HSE06 on r2SCAN geometries predicts that a Ga atom (bonded to 4 O; 2.97 Å from the defect) at an O vacancy (charge 0; the missing O was bonded to 2 In and 1 Zn; nearest metals In at 1.8 Å, In at 1.9 Å, Zn at 2.0 Å, Ga at 3.0 Å and Zn at 3.4 Å) in InGaZnO₄ (amorphous, quench rate = 3 K/ps) (remark: such values missed their lab check; a learned potential made the glass) has a quadrupole interaction constant C_Q of the ⁷¹Ga nucleus of -17.8 MHz.